Simulation summary

## CoPtNi₂Ge₂ (cobalt platinum nickel germanide) (P4mm)
DFT-PBEsol results
electronic density of states near the Fermi level (within about 0.4 eV): 0.815 states/eV per atom

## V-Cr compound VCr (Cmmm), (010) surface, 6.2 Å film
DFT-PBEsol results
workfunction: 5.0 eV

## HfTa₂VC₃ (hafnium tantalum vanadium carbide) (R3m), neutral Va_{C} center (next to 6 Ta), 28-atom cell
r2SCAN+SOC results
electronic density of states near the Fermi level (within about 0.4 eV): 0.482 states/eV per atom

## InGaSSe (Pmn2₁), (110) surface, 11.8 Å film
SCAN+rVV10 results
remark: doubtful: the cells may differ in a second way, such as a distortion that only some of them made, so their differences needn't come from the stated change
ionization potential: 5.7 eV

## CaBiO₂Cl (P2₁/m), (110) surface, 10.2 Å film
DFT (LDA) results
E_vac − E_CBM: 3.4 eV

## Ag₂TeI₄ (I4/m), (100) surface, 16.0 Å film
DFT-r2SCAN results
E_vac − E_CBM: 5.0 eV

## SrIrNiSb₂ (strontium iridium nickel antimonide) (P4/nmm), (100) surface, 13.6 Å film
MVS results
workfunction: 4.0 eV

## caesium hexachloroplumbate(IV) (Cs₂PbCl₆) (P3̄m1)
DFT (LDA) results
remark: doubtful
harmonic mean of the directional hole effective masses: 2.973 m₀

## Rb₂Sb₂SSe₃ (P1), I_{Se} center (site 1 of 3), 1 in 12
DFT-PBEsol results
remark: doubtful
calculated largest energy gap near the Fermi level: 0.665 eV

## Nb₃S₄ (niobium sulfide) (P6₃/m), Pt_{Nb} center, 1 in 12
DFT-PBEsol results
substitutional energy: 3.0 eV

## tin monoarsenide (SnAs), (100)-oriented slab, about 8 Å thick, with Pb for the outermost Sn
DFT-r2SCAN results
calculated bandgap energy: 0.0 eV

## Ti3Bi (C2), neutral Ti interstitial, 32-atom cell, Ti-rich
MACE-MPA-0 (machine-learned potential) results
defect formation energy: 1.2 eV